formula; space group; theory; average interband ε₂ between 800 and 2500 nm
rhombohedral Pt3IrS8; R-3m, no. 166; r2SCAN+rVV10; 7.7
orthorhombic Ta4Mn3Co; Pmmm, no. 47; r²SCAN; 19
orthorhombic Ca4PtGe3; Pmm2, no. 25; r²SCAN; 15
orthorhombic Zr4NiN2; Cmcm, no. 63; r²SCAN; 32
tetragonal MgPd5As; P4/mmm, no. 123; r²SCAN; 33
tetragonal MgPd9In2; P4/mmm, no. 123; r²SCAN; 34
tetragonal Hf2Ru5B2As; P4/mbm, no. 127; r²SCAN; 14
tetragonal Sr2Sc2Bi2P; I4/mmm, no. 139; r2SCAN+rVV10; 7.4
tetragonal BaCu8P4; I4/m, no. 87; r²SCAN; 12
Nb2Rh5Si; Pbam; r²SCAN; 34
YAu7Zn5; Imm2; r²SCAN; 64
rhombohedral Ba2Pt6AsP; R-3m, no. 166; r²SCAN; 31
tetragonal Ti4NbNi4P4; I4/m, no. 87; r²SCAN; 36
orthorhombic Ag2AuGa; Pnma, no. 62; r²SCAN; 52
tetragonal Ta2NiRu; I4/mmm, no. 139; r²SCAN; 46
orthorhombic LaAgSn2; Cmcm, no. 63; r²SCAN; 37